CAM-B3LYP predicts that Ag4Hg2Ge2TeS3Se4 (P1) (remark: doubtful: it includes the strain energy of another functional's geometry) has a ΔH_mix relative to Ag2HgGeS2Se2 (C2) and Ag2HgGeTe2Se2 (C2) of 12.29 meV/atom.
HSE gives HgAg2GeTeSSe2 (P1) (remark: doubtful: it includes the strain energy of another functional's geometry) a ΔH_mix relative to Ag2HgGeS2Se2 (C2) and Ag2HgGeTe2Se2 (C2) of 7.880 meV/atom.